First-principles data

Nb3SnH2 (Ama2), 119Sn Mössbauer spectrum; DFT-r2SCAN; tin isomer shift referenced to SnO2 or CaSnO3 1.36 mm/s; tin quadrupole splitting Δ -0.14 mm/s; Sn-site V_zz 1.68 ×10²¹ V/m²; tin electric field gradient (EFG) asymmetry parameter 0.16
Cs2LiAlBi2 (Ibam); r²SCAN+rVV10; m*_DOS (electrons) 0.84 m0; conduction band effective density of states N_c at 300 K 1.9e+19 per cm³; gap to the next-higher conduction band 0.01 eV; m_h 0.78 m0; hole density-of-states effective mass 1.2 m0; effective valence band density of states (300 K) 3.4e+19 per cm³